Calculations on the surface reaction Ru(acac)3(ads) → Ru(acac)2(ads) + acac(ads) on Ru(0001) at an initial H coverage of 5.0 nm⁻² (1.59 nm² cell, acac: acetylacetonate) with rev-vdW-DF2 (remark: this method missed its lab check on clean surfaces' barriers; the search may have missed a lower arrangement of the layer; DFT didn't follow the whole path; the clean surface's value is doubtful) yield a coverage-induced shift of the transition-state energy from its clean-surface value, both relative to the gas phase of 0.17 eV.